Computed values

## Na2Zn9Al8 [R-3m]
r²SCAN results
calculated density: 4.49 g/cm³
energy above the convex hull of competing phases: 45 meV per atom
E_coh per atom: 2.34 eV/atom
Fermi-level density of states: 0.28 per eV per atom